Computed values

trigonal ordered In0.5Ga0.5Sb [P3m1, trigonal] | PET-OMAD-S (machine-learned potential) | lowest Γ-point phonon frequency excluding acoustic modes (imaginary reported as negative) 33.88 cm⁻¹
tetragonal Ge5 Si1 [I-4m2, tetragonal], 4.5 GPa | DFT-LDA | lowest Γ-point phonon frequency excluding acoustic modes (imaginary reported as negative) 73.54 cm⁻¹